First-principles data

Formula & Space group & System & Functional & Remark & Result \\
\hline
2H ε-GaSe & - & Li_Se (site 1 of 2), 1 in 16 & PBEsol+D3(BJ) & doubtful: the moment doesn't fit the electron count, so bands are partly filled on this k-mesh & total spin magnetic moment of the cell 0.778 μ_B; maximum site-projected spin moment 0.057 μ_B \\
orthorhombic CdZnSe2 & Pmn21, No. 31 & V_Cd×, 32-atom cell, from the pure elements & r2SCAN & - & defect formation enthalpy ΔHf 3.6 eV \\